Simulation summary

Crystal	Symmetry	Functional	Result
CoNi	C2/m	DFT-r2SCAN	unscreened plasma energy of free electrons 7.07 eV; least unscreened plasma energy over polarisations 6.83 eV; lowest plasmon 11.83 eV; plasmonic quality −ε1/ε2 at 633 nm 0.46; sunlight absorbed by an opaque piece 28 %; daylight through a 10 nm film 19 %
SrPdSi3	I4mm	DFT-r2SCAN	unscreened plasma energy of free electrons 5.25 eV; least unscreened plasma energy over polarisations 3.98 eV; lowest plasmon 15.60 eV; sunlight absorbed by an opaque piece 41 %; daylight through a 10 nm film 35 %; width of hyperbolic range 0.00 eV
La3YCu2	Pmc21	DFT-r2SCAN	unscreened plasma energy of free electrons 2.66 eV; least unscreened plasma energy over polarisations 1.88 eV; lowest plasmon 11.25 eV; plasmonic quality −ε1/ε2 at 633 nm 0.33; sunlight absorbed by an opaque piece 38 %; daylight through a 10 nm film 23 %
Hf3AgC	Cmcm	DFT-r2SCAN	unscreened plasma energy of free electrons 3.04 eV; least unscreened plasma energy over polarisations 2.40 eV; lowest plasmon 16.06 eV; plasmonic quality −ε1/ε2 at 633 nm 0.14; sunlight absorbed by an opaque piece 47 %; daylight through a 10 nm film 32 %
La3Cu2Zn	Cmmm	DFT-r2SCAN	unscreened plasma energy of free electrons 4.39 eV; least unscreened plasma energy over polarisations 4.20 eV; lowest plasmon 11.56 eV; plasmonic quality −ε1/ε2 at 633 nm 0.13; sunlight absorbed by an opaque piece 39 %; daylight through a 10 nm film 26 %
Y2PtCuAl4	Amm2	DFT-r2SCAN	unscreened plasma energy of free electrons 3.41 eV; least unscreened plasma energy over polarisations 2.35 eV; lowest plasmon 15.15 eV; plasmonic quality −ε1/ε2 at 633 nm 0.00; sunlight absorbed by an opaque piece 45 %; daylight through a 10 nm film 21 %
SrPt2InSn	P21/m	DFT-r2SCAN	unscreened plasma energy of free electrons 4.33 eV; least unscreened plasma energy over polarisations 2.79 eV; lowest plasmon 11.72 eV; plasmonic quality −ε1/ε2 at 633 nm 0.68; sunlight absorbed by an opaque piece 34 %; daylight through a 10 nm film 32 %
CaMnCoC2	I-4m2	DFT-r2SCAN	unscreened plasma energy of free electrons 2.61 eV; least unscreened plasma energy over polarisations 1.90 eV; lowest plasmon 12.27 eV; sunlight absorbed by an opaque piece 55 %; daylight through a 10 nm film 36 %; width of hyperbolic range 0.00 eV